Calculations on the ligand transfer Cl* + Htfac → tfac* + HCl (tfac = trifluoroacetylacetonate), which hands tfac to a top Mg atom (originally bonded to 5 Cl) on MgCl2(10-14) (1.56 nm² cell) with r²SCAN+rVV10 (remark: not checked against measurements; includes a rearrangement after desorption) yield a product desorption energy of -0.24 eV. With HSE06-D3(BJ)//r²SCAN+rVV10, we obtain for the etch step *Ti + *OH + HI(g) → *Ti-I + H2O(g) (HI turning OH into H2O) on hydroxylated anatase TiO₂(001) surface with 4.7 terminal OH per square nanometre (1.28 nm² cell) (remark: not checked against measurements; a better way to the gas may need less) a product desorption energy of 1.83 eV. Calculations on the reaction O-Al(NMe2)2* + H2O → O-Al(NMe2)(OH)* + HNMe2 (co-reactant's ligand exchange; following O-H* + Al(NMe2)3 → O-Al(NMe2)2* + HNMe2; the grafted Al is bonded to one O and one OH of the surface) on α-cristobalite SiO2(101) with 4.9 single silanols per nm² (1.63 nm² cell) with RPBE//r²SCAN+rVV10 (remark: not checked against measurements; includes a rearrangement after desorption; other bonds change too) yield a desorption energy of the gas-phase product of -0.96 eV. With RPBE//r²SCAN+rVV10, we obtain for the etch step (*N)2Si(OH)2 + H2O(g) + H2O(g) → (*N)Si(OH)3 + *NH + H2O(g) (H2O breaking the Si-N back bond, with a second H2O as the proton's relay; once the site has reacted with 1 H2O) on β-Si₃N₄(101̄0) surface with 4.5 NH₂ groups and 4.5 NH groups per nm² (1.32 nm² cell) (remark: not checked against measurements; a better way to the gas may need less) a desorption energy of the gas-phase product of 0.11 eV.